Calculated properties

* C4H6O6 in P-1: r2SCAN+rVV10 C45 -15.4 GPa, C46 -9.0 GPa, C56 16.1 GPa
* sodium gold silicide (Na₂Au₂Si) in C2/c, monoclinic: r2SCAN L* (CIELAB colour) 77, CIELAB a* 1, CIE 1976 b* coordinate -2, chroma in the CIE L*a*b* colour space 2
* CaRuCu intermetallic in Imma, orthorhombic: r2SCAN unsigned quadrupole coupling constant (QCC) of Ru 179 MHz, Ru NQR frequency ν_NQR (highest line) 53.7 MHz, Vzz(Cu) -6.33 ×10²¹ V/m², asymmetry parameter η of the Cu EFG tensor 0.18, unsigned quadrupole coupling constant (QCC) of Cu 33.7 MHz, Cu NQR frequency ν_NQR (highest line) 16.9 MHz
* calcium lanthanum platinum oxide (CaLa₂PtO₆) in P2₁/c, monoclinic: r2SCAN C11 220 GPa, C12 145 GPa, C13 98.3 GPa, C22 218 GPa, C23 98.1 GPa, C33 244 GPa